{"formula": "VWN", "sg": "R3m, #160", "xc": "LDA", "cell volume per atom [A^3/atom]": 11}
{"formula": "NbTaC", "sg": "P3m1, #156", "xc": "PET-OMat-S (machine-learned potential)", "remark": "without LO-TO splitting", "top zone-centre optical mode [cm^-1]": 627}
{"formula": "Al3P2As", "sg": "P3m1, #156", "xc": "PBE", "cell volume per atom [A^3/atom]": 22}
{"formula": "Mg2CaSb2", "sg": "C2/m, #12", "xc": "LDA", "calculated E_gap [eV]": 0.6}